Ca2AgTeO6 [P1], neutral Ag self-interstitial, 30-atom cell | HSEsol+SOC | density of states within about 0.4 eV of the Fermi level: 0.164 states/eV per atom
La5Ir2O12 [C2/m], neutral La vacancy (site 3 of 3), 38-atom cell | BLYP | density of states within about 0.4 eV of the Fermi level: 0.467 states/eV per atom
ordered Sb2AsTe0.5Se1.5 [Cm] | LDA | density of states within about 0.4 eV of the Fermi level: 0.145 states/eV per atom
MgTiPdIn [P4mm] | vdW-DF-C09 | density of states within about 0.4 eV of the Fermi level: 0.796 states/eV per atom
SrCa2LaRu [P4/mmm], neutral vacant La site, 30-atom cell | r2SCAN+SOC | density of states within about 0.4 eV of the Fermi level: 0.846 states/eV per atom
ordered FeS0.5Se0.5 [P4mm], Cl atom occupying a S lattice site, 1 in 8 | r²SCAN (remark: doubtful) | density of states within about 0.4 eV of the Fermi level: 0.610 states/eV per atom
ScRhPtZn [F-43m] | rVV10 | density of states within about 0.4 eV of the Fermi level: 0.445 states/eV per atom
Y2ScTi3Pt3 [Amm2] | r²SCAN | density of states within about 0.4 eV of the Fermi level: 0.907 states/eV per atom | energy of mixing from ScTiPt and YTiPt in the P-62m structure: 2.438 meV/atom
rock salt zirconium carbide, Zn atom occupying a Zr lattice site, 1 in 16 | HSE | density of states within about 0.4 eV of the Fermi level: 0.200 states/eV per atom
CrPd14Ag [P4/mmm], neutral Pd vacancy (site 1 of 5), 32-atom cell | HSEsol | density of states within about 0.4 eV of the Fermi level: 0.597 states/eV per atom | spin polarisation near the Fermi level: -60.30 % | largest spin moment on one atom: 3.598 μB
Pt5Al3 [Pbam], Ni atom occupying an Al lattice site (next to 2 Al and 10 Pt), 1 in 12 | AM05 (remark: doubtful: the average over energy may be far from the value at the Fermi level itself, and can even change the other way) | density of states within about 0.4 eV of the Fermi level: 0.380 states/eV per atom
Pd3Sb2 [Ibam] | MGGAC | density of states within about 0.4 eV of the Fermi level: 0.377 states/eV per atom
delta-Pd2Al3 [P-3m1] | WC | density of states within about 0.4 eV of the Fermi level: 0.238 states/eV per atom
C54 TiSi2 [Fddd], As substituting for Si, 1 in 24 | r²SCAN | density of states within about 0.4 eV of the Fermi level: 0.328 states/eV per atom
CrMnRh6 [P4/mmm], Mg atom occupying a Mn lattice site, 1 in 4 | GGA-PBEsol | density of states within about 0.4 eV of the Fermi level: 0.975 states/eV per atom | spin polarisation near the Fermi level: 23.40 % | net spin moment of the cell: 9.731 μB | largest spin moment on one atom: 2.978 μB
hexagonal titanium diboride, Rh atom occupying a Ti lattice site, 1 in 8 | r²SCAN | density of states within about 0.4 eV of the Fermi level: 0.219 states/eV per atom